Computed values

1. low-cristobalite SiO2(101) carrying 4.9 single silanol (≡Si–OH) sites per nm², etch step (*NH)Si(CH3)3 + HCl(g) → *NH2 + SiCl(CH3)3(g) (HCl breaking the last Si-N back bond), cell area 1.63 nm²: RPBE//r2SCAN+rVV10 (remark: r2SCAN+rVV10 missed its lab check on barriers; a higher saddle may lie on the way; the saddle covers only a later part of the step) barrier height ΔE‡ above the adsorbed pre-reaction complex 0.99 eV, barrier height relative to the separated reactants 0.68 eV
2. HfO2 [Pca21], La on Hf's site, charge 0, spin 1/2, about C1 symmetry, nucleus: Hf with 7 O at 2.03 to 2.27 Å, 4.01 Å from the atom with the most spin: r2SCAN on HSE06 geometries (remark: a lower, rearranged state exists; the electron may be partly the host's own) net spin within the atom's Voronoi cell 0.006 electrons